DFT results

Crystal & Theory & Energy relative to the initial configuration [eV] \\
\hline
Si: the Si(001) surface with 1 C and 2 O added, structure 0354f1 & PBEsol & 0.04 \\